Calculated properties

Cu5Sn2S7 (space group C2, no. 5), structure optimized with r2SCAN, axes chosen so that a > c > b
functional: LAK + Boltzmann transport with a constant mean free path
remark: not checked against measurements
Δρ_⊥/ρ_0 (orbital, averaged over three axes, Bλ = 100 T·nm): 1.5 %
Δρ_⊥/ρ_0 (orbital, averaged over three axes, Bλ = 1000 T·nm): 37 %
longitudinal orbital MR (three-axis average, field × mean free path = 100 T nm): 0.90 %
longitudinal orbital MR (three-axis average, field × mean free path = 1000 T nm): 22 %

BuOH adsorbed on W(110), with half a layer of O in threefold hollows (2×1), molecular adsorption, coverage 0.88 nm⁻²
functional: r²SCAN+rVV10
E_def,surf: 0.24 eV
adsorbate deformation energy: 0.06 eV
interaction energy of the strained adsorbate and surface in the distortion/interaction analysis: -1.50 eV
nonlocal dispersion contribution to the adsorption energy: -0.46 eV

gas-phase reaction GeCl3(NHtBu) → GeCl3(NH2) + Me2C=CH2
functional: transition-state theory on ωB97M(2)//PBE0-D3(BJ)
remark: not checked against measurements
log10 k_uni (s⁻¹) in the high-pressure limit at 200 °C: -16.1
log10 k_uni (s⁻¹) in the high-pressure limit at 300 °C: -10.8
log10 k_uni (s⁻¹) in the high-pressure limit at 400 °C: -7.1

dried amorphous SiO2 with 1.4 × 10¹⁴ free OH/cm² and strained, exposed surface Si, reaction SiH3Me → SiH2Me* + H* (opening one of the surface's Si-O bonds; SiH3Me = methylsilane), supercell area 1.45 nm², p_gas = 10 Pa
functional: transition-state theory on r²SCAN+rVV10
remark: this method missed its lab check on sticking probabilities; one patch of a glass that a learned potential made; the slab has a lower form
Arrhenius activation energy of the surface reaction starting from the adsorbed state at 250 °C: 0.25 eV
log₁₀ of the Arrhenius prefactor for the surface reaction starting from the adsorbed state, in s⁻¹, at 250 °C: 10.8
log10 of the forward rate constant from the adsorbed state (s⁻¹) at 250 °C: 8.4
log10 k_r (reverse reaction, k_r in s⁻¹) at 250 °C: -2.5
log10 of forward reaction events per site per second at 250 °C, disregarding the reverse reaction: 0.7

fluorinated wurtzite ZnO(10-10), with 11.9 F per nm², reaction Zn(CF3COO)2* → Zn vacancy + Zn(CF3COO)2(g) at a top Zn atom (originally bonded to 4 F and 1 O), 1.34 nm² cell
functional: ωB97M-V//r²SCAN+rVV10
remark: not checked against measurements; the surface is metastable, as it has a lower form
E_des of the etch product: 3.54 eV

amorphous 1:3:2 indium-gallium-zinc oxide, Zn atom (bonded to 5 O; 2.52 Å from the defect) at interstitial H (charge +1; as a hydroxyl; nearest metals Ga at 2.4 Å, Zn at 2.5 Å, Zn at 2.8 Å, Zn at 2.9 Å and Zn at 2.9 Å)
functional: r²SCAN
remark: such values missed their lab check; a learned potential made the glass
C_Q(⁶⁷Zn): -5.3 MHz
quadrupolar asymmetry: 0.06

(110) surface of molybdenum with a 2×1 superstructure of oxygen in threefold hollows at half-monolayer coverage, Si atom (bonded to 4 F, and to O of the surface) of intact adsorbed SiF4, coverage 0.89 × 10¹⁴ cm⁻²
functional: PBEsol ΔSCF on r²SCAN+rVV10 geometries
remark: its lab check passed, but had no case like this; partly dissociated, with a bond stretched by over 18%; at best metastable, as a reacted form is lower
Si 2p3/2 BE (vs. E_F, one-point calibration to experiment): 103.11 eV

gas-phase dissociative ionization e⁻ + HfF(NMe2)3 → Hf(NMe2)3 + F⁺ + 2 e⁻
functional: PBE0-D3(BJ)//ωB97X-D3(BJ)
remark: not checked against measurements
thermodynamic energy threshold E_thr at 0 K: 24.34 eV

Si-terminated fluorite CoSi2(210) with a flat, clean surface, primitive surface unit cell
functional: r²SCAN + Boltzmann transport
remark: this method missed its lab check on pure metals
fraction of drift momentum lost in surface scattering, 1 - p (0 if specular): 0.816
(ρ_film − ρ_0)·t/2 for a thick film with two identical surfaces, averaged over current directions: 13.96 μΩ cm nm
resistivity size-effect coefficient per surface, Δρ × t, thick-film limit, transport along [001]: 10.57 μΩ cm nm
resistivity size-effect coefficient per surface, Δρ × t, thick-film limit, transport along [1-20]: 17.31 μΩ cm nm
surface diffuseness 1 − p of the unrelaxed structure (0 = fully specular): 0.788
slope of film resistivity versus inverse thickness per surface, thick-film limit, if surface scattering were fully diffuse: 17.10 μΩ cm nm

TiAl3 (space group I4/mmm), Zr migration by the vacancy mechanism, on Al's site, paired with a vacancy of Al
functional: r²SCAN
remark: this method missed its lab check; an upper bound
activation energy of diffusion at a fixed vacancy concentration: 1.08 eV

stack of amorphous HfO2 between TiN(111) electrodes with 5.2 extra O atoms/nm², at interface 1
functional: r²SCAN
remark: one small model of the interface; the same calculation in HSE06 failed its lab check
n-type Schottky barrier height (metal Fermi level to oxide CBM): 0.41 eV

elementary step CH2* + * → CH* + H* on C54-TiSi2(111) with Si termination
functional: r²SCAN+rVV10//rev-vdW-DF2
remark: the same calculation in rev-vdW-DF2 missed its lab check
activation energy (E_a) relative to the adsorbed reactant state: 0.68 eV

3C polytype of SiC (F-43m) with indium substituting for 3.7% of the silicon at a dopant density of 1.8×10²¹ cm⁻³, regularly spaced neutral dopants, constrained to the pristine r2SCAN cell, no SO coupling
functional: r²SCAN
remark: not checked against measurements; its carriers are neither clearly free nor bound
dopant-induced CB edge shift (host-core reference): 0.110 eV
spectral weight retained by the conduction band edge: 96 %
In character at the bottom of the conduction band: 3.6 %
spin splitting at the bottom of the conduction band (E_minority − E_majority): 0.008 eV

isolated Zn⁰–Ir⁰ atom pair, lowest electronic state identified
functional: scalar-relativistic r²SCAN
splitting between the two lowest-energy electron configurations found (R = 0.35 Å): 0.10 eV
splitting between the two lowest-energy electron configurations found (R = 0.4 Å): 0.27 eV
splitting between the two lowest-energy electron configurations found (R = 0.45 Å): 0.14 eV
splitting between the two lowest-energy electron configurations found (R = 1.5 Å): 0.47 eV
splitting between the two lowest-energy electron configurations found (R = 1.6 Å): 0.01 eV
splitting between the two lowest-energy electron configurations found (R = 1.8 Å): 0.27 eV

H2S precursor or reactant on an unpassivated monoclinic HfO2(-111) surface, coverage 0.76 per nm², reacted: split into SH (on Hf) and H (on O), 1 S-H bond opened
functional: rev-vdW-DF2//r²SCAN+rVV10
remark: not checked against measurements; other products may be lower
reaction energy for chemisorption from the gas, with reaction at the surface (negative = exothermic): -1.35 eV

amorphous organosilicate dielectric (SiCOH) averaging 0.67 methyl groups per silicon atom (simulated as Si27C18O45H54), reaction Si-CH3 + HBr → Si-Br + CH4 of one molecule with one Si-CH3 bond, representative scissile bond of 1.83 Å, attacked Si center bearing 3 O and 1 C, departing C bearing 3 H and 1 Si, angled 109°, 110° and 113° from that bond
functional: r²SCAN on r²SCAN+rVV10 geometries
remark: barely checked against measurements; the glass is a bond-switching model; other bonds change too; probably about 0.2 eV too low, to judge by coupled cluster on molecules
reaction barrier measured from the free molecule and the empty glass: 1.83 eV
E_a (from the molecule's lowest state next to the bond): 2.03 eV

amorphous 1:2:1 indium-gallium-zinc oxide, O atom (bonded to 1 Ga and 2 Zn; 2.91 Å from the defect) at an O vacancy holding one H (charge -1; as H on metal; the missing O was bonded to 3 Ga; nearest metals In at 1.6 Å, Zn at 1.7 Å, In at 2.6 Å, Ga at 2.7 Å and Zn at 3.9 Å)
functional: HSE06 on r²SCAN geometries
remark: such values missed their lab check; a learned potential made the glass; metals trap two of the electrons, and in HSE06 such forms are almost never as stable as charge +1
C_Q(¹⁷O): 3.97 MHz

bixbyite In2O3 (space group Ia-3), F on O's site next to N on O's site, charge +1, spin 1/2, about C1 symmetry, nucleus: In with 5 O at 2.17 to 2.21 Å and 1 N at 2.21 Å, 2.21 Å from the atom with the most spin
functional: PBEsol on HSE06 geometries
remark: the isotropic part lacks core polarization
Fermi contact hyperfine parameter a of ¹¹⁵In: -164 MHz
anisotropic ¹¹⁵In hyperfine interaction constant b (A∥ = a + 2b): -1.55 MHz

amorphous 2:3:1 indium-gallium-zinc oxide, In atom (bonded to 6 O; 3.57 Å from the defect) at an O vacancy holding one H (charge +1; as H on metal; the missing O was bonded to 1 In and 2 Ga; nearest metals Ga at 2.0 Å, In at 2.0 Å, Ga at 2.4 Å, Ga at 3.5 Å and Zn at 3.5 Å)
functional: HSE06 on r²SCAN geometries
remark: such values missed their lab check, which had only other elements; a learned potential made the glass; the sign means little, as η is near 1
C_Q(¹¹⁵In): -120 MHz

hydroxylated m-ZrO2(-111) with 4.5 bridging OH/nm², MoOF4 adsorbed, 1.33 nm² surface unit cell
functional: optB88-vdW//r²SCAN+rVV10
remark: not checked against measurements; includes a rearrangement of the surface
energy change on adsorption of the intact molecule (negative if bound): -2.73 eV

mono-H-terminated Si(100)-(2×1) (one H bonded to each dimer atom), etch step H2O2(g) → H2O (near the surface, with no covalent bond to it) + O (on its neighbour Si and a further Si), with the surface's Si-Si parted (the first reaction of H2O2 near the Si-Si back bond of (*Ge)(*Si)(*SiH)SiH; Ge in place of one of the site's Si neighbours), surface unit cell of 1.18 nm²
functional: r²SCAN+rVV10
remark: this method missed its lab check on barriers; another bond may react more easily
activation barrier relative to the adsorbed state: 0.75 eV
transition state energy with respect to the separated reactants: 0.46 eV
backward reaction barrier: 5.40 eV
max_(i<j) (E_j − E_i) along the reaction path: 0.75 eV

am-InGaZnO4, In atom (bonded to 5 O; to 6 O without the defect; 2.48 Å from the defect) at an O vacancy holding one H (charge -1; as H on metal; the missing O was bonded to 1 In, 2 Ga and 1 Zn; nearest metals Zn at 1.8 Å, Ga at 2.2 Å, Ga at 2.4 Å, In at 2.5 Å and Ga at 2.9 Å)
functional: HSE06 on r²SCAN geometries
remark: such values missed their lab check, which had only other elements; a learned potential made the glass; it may ionize in a larger cell; metals trap two of the electrons, and in HSE06 such forms are almost never as stable as charge +1; includes a lasting rearrangement of the glass
C_Q(¹¹⁵In): 350 MHz

gaseous CF3CH2CH3⁺, doublet, cation of: 1,1,1-trifluoropropane
functional: ωB97X-D3(BJ)
zero-point energy: 2.114 eV

Al (space group Fm-3m, no. 225), uniaxial strain ⊥ (100), zero transverse strain
functional: r²SCAN
bond length d of the most stretched Al–Al pair at a tensile strain of 0%: 2.820 angstrom
bond length d of the most stretched Al–Al pair at a tensile strain of 1.2%: 2.837 angstrom
bond length d of the most stretched Al–Al pair at a tensile strain of 3%: 2.863 angstrom
bond length d of the most stretched Al–Al pair at a tensile strain of 6%: 2.906 angstrom
bond length d of the most stretched Al–Al pair at a tensile strain of 9%: 2.950 angstrom
bond length d of the most stretched Al–Al pair at a tensile strain of 12%: 2.994 angstrom